First-principles data

compound; symmetry; case; method; remark; result
TiMo2SnS8; C2/m; +1.6% biaxial strain in the (001) plane; r²SCAN; -; "longest distance from S to its first shell of neighbours 2.615 Å; strain normal to the (001) plane -0.675 %"
InGa2P2As; P3m1; at 4 GPa; GFN1-xTB (tight binding); without LO-TO splitting; top optical phonon 367 cm-1
SnGeO4; Cmmm; -; GGA-PBE; -; energy of formation -1.42 eV/atom
TaNbN2; Pmm2; -; LAK; -; energy relative to the P-6m2 order with 25% unlike pairs -2.464 meV/atom
VZrN2; P-3m1; -; SevenNet-l3i5 (machine-learned potential); without LO-TO splitting; top optical phonon 544 cm-1
PbSr2O4; Pbam; -; GGA-PBEsol; -; hole mass (harmonic mean over directions) 2.397 m_e
BaSrHf2O6; P4/mmm; -1% biaxial strain in the (001) plane; GGA-PBE; -; mean electron mass 0.48 m_e
Ga2Sr3O5Cl2; I4/mmm; -; LDA; -; energy of formation -2.85 eV/atom